DFT results

formula	space group	system	functional	remark	result
TaC(100) on top of MgPdF₆(213̄2̄)	-	-	r2SCAN+rVV10	-	shortest distance across 1.86 Å; interface dipole -3.96 eV
orthorhombic NdNiGe₃	Cmmm	-	r2SCAN	-	shear modulus 72 GPa; Young's modulus 175 GPa
1L MoSi₂N₄ on an In(001) electrode	-	-	r2SCAN+rVV10 with HSE06 band edges	this method failed a lab check: a barrier's change between two contacts, against spectra	electron barrier 0.268 eV; hole barrier 2.11 eV
InAs/In₀.₈₁₂₅Ga₀.₁₈₇₅As₀.₈₁₂₅P₀.₁₈₇₅ interface (substrate: InAs(001))	-	-	HSE06 + SOC	-	electron barrier from the first layer into the second 0.0971 eV; hole barrier from the first layer into the second -0.0140 eV; theoretical first layer's gap 0.300 eV; theoretical second layer's gap 0.383 eV
Cmcm Y3Ge4(001) on Amm2 BaTiO3(010)	-	-	r2SCAN+rVV10 with HSE06 band edges	this method failed a lab check: a barrier's change between two metals on one substrate	electron barrier 0.111 eV; hole barrier 3.40 eV
SrSn₂As₂(0001) on top of Si₂N₂O(100)	-	-	r2SCAN+rVV10	-	shortest distance across 1.99 Å
R-3 ZnTiO3(0001) on R3m MoS2(0001)	-	-	r2SCAN+rVV10 with HSE06 band edges	-	valence offset (film less substrate) -0.568 eV; conduction offset (film less substrate) 2.78 eV
Au(111) on top of Ge(111), coincidence cell 3	-	-	r2SCAN+rVV10	this method failed a lab check: work of separation	work of separation 2.12 J/m²
Pd₃Sn(100) on top of Cu(111), coincidence cell 3	-	-	r2SCAN+rVV10	-	work of separation 3.38 J/m²; shortest distance across 2.41 Å; contact potential 0.0886 eV
Tm₂O₂S(0001) on top of Si(111)	-	-	r2SCAN+rVV10	-	shortest distance across 1.73 Å
AgTaF₆(001)/cubic BN(100) interface	-	-	r2SCAN+rVV10 with HSE06 band edges	-	valence offset (film less substrate) -2.78 eV; conduction offset (film less substrate) -3.37 eV
P4/mmm TiAl(001) on P-3m1 Ge2As2Te5(0001)	-	-	r2SCAN+rVV10	this method failed a lab check: work of separation	work of separation 2.87 J/m²
NbFeSb(110)/TiS₃(101̄) interface, coincidence cell 2	-	-	r2SCAN+rVV10 with HSE06 band edges	-	valence offset (film less substrate) 0.316 eV; conduction offset (film less substrate) 0.486 eV
P6/mmm TaB2(0001) on F-43m VFeSb(110)	-	-	r2SCAN+rVV10	this method failed a lab check: work of separation	work of separation 4.37 J/m²
FePt(101) on top of Nb₅N₆(0001)	-	-	r2SCAN+rVV10	-	work of separation 2.92 J/m²; shortest distance across 2.71 Å; contact potential 1.30 eV
Re(101̄1) on top of Mg₄Nb₂O₉(0001)	-	-	r2SCAN+rVV10	this method failed a lab check: work of separation	work of separation 1.71 J/m²
ThRh₃(110) on top of YbPd(110)	-	-	r2SCAN+rVV10	-	work of separation 3.33 J/m²; shortest distance across 2.64 Å; contact potential 0.993 eV
Al₆Ge₅(101̄1) on top of Ta₃N₅(001)	-	-	r2SCAN+rVV10	-	work of separation 2.28 J/m²; shortest distance across 1.85 Å; interface dipole 1.59 eV
InOCl/PtO₂ van der Waals heterostructure	-	-	r2SCAN+rVV10 with HSE06 band edges	this method failed a lab check: barrier for holes	hole barrier from the lower sheet into the upper 0.470 eV
F-43m ZnTe(110) on Pnma Ca2Si(011)	-	-	r2SCAN+rVV10 with HSE06 band edges	-	valence offset (film less substrate) -0.641 eV; conduction offset (film less substrate) 0.717 eV
Cmcm SrSn(010) on Fm-3m Cu(111)	-	-	r2SCAN+rVV10	-	work of separation 1.48 J/m²; shortest distance across 2.68 Å; contact potential -3.00 eV
R-3c Ga2O3(0001) on R-3m Ca2PI(0001)	-	-	r2SCAN+rVV10 with HSE06 band edges	-	valence offset (film less substrate) -1.53 eV; conduction offset (film less substrate) 0.777 eV
K₂HgO₂(110)/Sr₃P₂O₈(011̄2) interface, coincidence cell 2	-	-	r2SCAN+rVV10 with HSE06 band edges	-	valence offset (film less substrate) 1.43 eV; conduction offset (film less substrate) -2.81 eV
ZrW₂(110) deposited on monoclinic Al₂O₃(100)	-	-	r2SCAN+rVV10 with HSE06 band edges	this method failed a lab check: a barrier's change between two metals on one substrate	electron barrier 1.27 eV; hole barrier 5.37 eV
NiGe(101) on top of Ba₂NF(0001)	-	-	r2SCAN+rVV10	this method failed a lab check: work of separation	work of separation 0.920 J/m²
rhombohedral Al₂Hf₅N₃	R3̄m	(101̄1) surface	r2SCAN	-	surface energy 2.00 J/m2
GaAs/GaP interface (substrate: In₀.₀₆₂₅Al₀.₉₃₇₅P(001))	-	-	HSE06 + SOC	-	electron barrier from the first layer into the second 0.00787 eV; hole barrier from the first layer into the second 0.620 eV; theoretical first layer's gap 1.44 eV; theoretical second layer's gap 2.07 eV
TaAs₂(201̄) on top of Ni₃Se₂(101̄1)	-	-	r2SCAN+rVV10	-	work of separation 1.21 J/m²; shortest distance across 2.29 Å; contact potential 0.543 eV
Im-3m Nb(110) on I-42d CuGaS2(101)	-	-	r2SCAN+rVV10	this method failed a lab check: work of separation	work of separation 2.57 J/m²
CsAu(100)/BaSb₂O₆(112̄0) interface	-	-	r2SCAN+rVV10 with HSE06 band edges	-	valence offset (film less substrate) 2.88 eV; conduction offset (film less substrate) -0.918 eV
Al₀.₂₅Ga₀.₇₅As₀.₈₁₂₅P₀.₁₈₇₅/AlAs interface (substrate: GaAs(001))	-	-	HSE06 + SOC	-	electron barrier from the first layer into the second -0.178 eV; hole barrier from the first layer into the second 0.382 eV; theoretical first layer's gap 1.77 eV; theoretical second layer's gap 1.97 eV
Pm-3m YAg(111) on Fm-3m Cu(111)	-	-	r2SCAN+rVV10	-	work of separation 2.65 J/m²; shortest distance across 2.57 Å; contact potential -1.49 eV